{"compound": "BaBeSe2", "space_group": "#15", "method": "r2SCAN+rVV10", "formation energy [eV per atom]": -1.6}